DFT results

Ag2HgSI2 (Cmc2_1) by PBE -> mass density 5.91 g cm⁻³, formation energy with respect to competing phases -3 meV atom⁻¹, cohesive energy per atom 2.06 eV per atom [experimental value: Ag2HgSI2 (orthorhombic): density 6.35 g/cm³ (X-ray density)]
As (R-3m) by r2SCAN -> formation energy 0.00 eV per atom [experimental value: As (yellow): formation enthalpy 15 kJ/mol (298 K)]